Computed values

According to GGA-PBEsol, AgIn (Amm2) has a calculated band gap of 0.00 eV.
According to DFT-LDA, boron monoselenide (R3m) (constrained to the BS lattice) has a calculated band gap of 1.09 eV.